Simulation summary

Al6N4AsP [Cm, No. 8] by MS2 -> theoretical band-gap energy 2.58 eV